Simulation summary

[AMSET (on r²SCAN's bands)] SrSnS₂ (Pm), wavelength: 580, thickness: 500, diameter: 5, bias: 0, gap: HSE06, bands: semilocal: μ_n (photodiode) = 123.3 cm²/(V s), mobility μ_p of holes in the photodiode material = 104.9 cm²/(V s)
[AMSET (on r²SCAN's bands)] MgSn₂O₅ (Cmc2₁), wavelength: 266, thickness: 1000, diameter: 30, bias: 2, gap: HSE06, bands: semilocal: μ_n (photodiode) = 161.2 cm²/(V s), mobility μ_p of holes in the photodiode material = 12.9 cm²/(V s)
[AMSET (on r²SCAN's bands)] alpha-triphosphorus pentanitride (C2/c), wavelength: 248, thickness: 2000, diameter: 50, bias: 3, gap: HSE06, bands: semilocal, shift: -0.42 (remark: with an input set by hand): μ_n (photodiode) = 26.3 cm²/(V s), mobility μ_p of holes in the photodiode material = 30.1 cm²/(V s)
[AMSET (on r²SCAN's bands)] PbGa₂O₅ (Cmcm), wavelength: 355, thickness: 2000, diameter: 80, bias: 5, gap: HSE06, bands: semilocal: μ_n (photodiode) = 147.8 cm²/(V s), mobility μ_p of holes in the photodiode material = 8.3 cm²/(V s)
[AMSET (on HSE06's bands)] FeGeSi (Cmce), wavelength: 940, thickness: 600, diameter: 5, bias: 1.2, gap: HSE06, bands: hse06: μ_n (photodiode) = 9.8 cm²/(V s), mobility μ_p of holes in the photodiode material = 970.4 cm²/(V s)
[AMSET (on HSE06's bands)] Sn₃S₄ (C2/m): μ_n (photodiode) = 178.0 cm²/(V s), mobility μ_p of holes in the photodiode material = 75.8 cm²/(V s)
[AMSET (on r²SCAN's bands)] yttrium oxysulfide (P6₃/mmc), wavelength: 266, thickness: 1000, diameter: 30, bias: 2, gap: HSE06, bands: semilocal: μ_n (photodiode) = 49.2 cm²/(V s), mobility μ_p of holes in the photodiode material = 18.5 cm²/(V s)
[AMSET (on r²SCAN's bands)] zirconium molybdate (C2/m), wavelength: 213, thickness: 1000, diameter: 30, bias: 2, gap: HSE06, bands: semilocal: μ_n (photodiode) = 13.6 cm²/(V s), mobility μ_p of holes in the photodiode material = 2.9 cm²/(V s)